Computed values

With HSE06, we obtain for a near-interface C dangling bond (3 × Si back bonds) with CH3 added, SiO2 on polar 4H-SiC faces (0.9 Å into the 4H-SiC from interface 2, the C face, (000-1), of 4H-SiC against SiO2) (remark: one site in one model; the site was built around H, so may be tight; a lower structure may be missing; its depth differs with its charge; not checked against measurements) a passivation reaction energy (negative if exothermic) exchanging atoms with graphite and H2 molecules (Fermi level at mid-gap of 4H-SiC) of -1.24 eV and a reaction energy of passivation by CH4 with 1/2 H2 released (negative if exothermic), E_F at mid-gap of 4H-SiC of 0.14 eV.